According to r2SCAN+rVV10, orthorhombic strontium metavanadate (100) with a trigonal tin disulfide (0001) overlayer has a work of separation of 0.120 J/m2, a shortest interfacial contact distance of 3.06 Å and an interface dipole potential step ΔV of 0.0930 eV. According to DFT-r2SCAN, Ti3GeO8 (No. 21) has an elastic shear modulus of 69 GPa and a Young modulus of 185 GPa. At the r2SCAN+rVV10 level, Fm-3m Cu(111) on Fm-3m YSb(100) shows a work of separation of 1.88 J/m2, a shortest interfacial contact distance of 2.61 Å and a junction contact potential of 0.865 eV. According to r2SCAN+rVV10 with HSE06 band edges, tetragonal AlInAs2 (112) [zincblende (110)] grown on cubic zinc gallate (110) has an Ev(film) - Ev(substrate) of 3.05 eV and an Ec(film) - Ec(substrate) of 0.0320 eV. At the r2SCAN+rVV10 with HSE06 band edges level, ruthenium (0001) on a magnesium carbonate (10−14) substrate shows a Schottky barrier height for electrons of 2.82 eV. According to r2SCAN+rVV10, sodium (110) on a lanthanum aluminate (11−20) substrate (remark: this method failed a lab check: a work of adhesion's change between two substrates) has a work of separation of 0.580 J/m2, a work of adhesion (limited to the metal's work of cohesion) of 0.526 J/m2 and an equilibrium wetting angle θeq of 0 degrees. According to r2SCAN+rVV10 with HSE06 band edges, orthorhombic silver copper sulfide (100) grown on orthorhombic La3TaO7 (110) has an Ev(film) - Ev(substrate) of 2.00 eV and an Ec(film) - Ec(substrate) of -1.80 eV. At the r2SCAN+rVV10 with HSE06 band edges level, tetragonal bismuth oxyselenide (103) grown on cubic lead sulfide (110) shows an Ev(film) - Ev(substrate) of -0.984 eV and an Ec(film) - Ec(substrate) of -0.479 eV. At the r2SCAN+rVV10 level, hexagonal ruthenium (0001) with a trigonal platinum diselenide (0001) overlayer, lattice match 2 shows a work of separation of 1.89 J/m2, a shortest interfacial contact distance of 2.43 Å and a junction contact potential of -0.200 eV. According to DFT-r2SCAN, SnSbTe3 (P21/m) has a density of 6.17 g cm⁻³, a signed distance to the hull of all other phases (positive above) of 9 meV per atom, a cohesion energy of 2.69 eV atom⁻¹ and a density of states at the Fermi energy of 0.50 per eV per atom. At the r2SCAN+rVV10 level, P-4m2 Ga2AsP(112) [zincblende (110)] on F-43m SiC(110) shows a work of separation of 2.34 J/m2, a shortest interfacial contact distance of 1.98 Å and an interface dipole potential step ΔV of -0.439 eV. According to r2SCAN+rVV10 with HSE06 band edges, trigonal lanthanum oxide (0001) grown on hexagonal tungsten diselenide (0001), lattice match 2 has an Ev(film) - Ev(substrate) of -1.82 eV and an Ec(film) - Ec(substrate) of 2.04 eV. At the r2SCAN+rVV10 with HSE06 band edges level, a film of tetragonal tungsten disilicide (001) on tetragonal strontium peroxide (001) (remark: this method failed a lab check: a barrier's change between two metals on one substrate) shows a Schottky barrier height for electrons of 3.87 eV and a Schottky barrier height for holes of 0.833 eV. At the DFT-HSE06 level, Ba3Hf2O7 (No. 139) shows a calculated minimum direct energy gap of 5.29 eV and a calculated Eg (with SOC) of 5.17 eV. According to r2SCAN+rVV10, cubic lanthanum tristannide (100) with a face-centered cubic platinum (111) overlayer, lattice match 4 has a work of separation of 3.51 J/m2, a shortest interfacial contact distance of 2.64 Å and a junction contact potential of 2.51 eV. At the r2SCAN with hybrid band edges level, Ti0.9Al0.1O1.95/4H-SiC (remark: a learned potential made the glass) shows a hole injection barrier of 1.98 eV.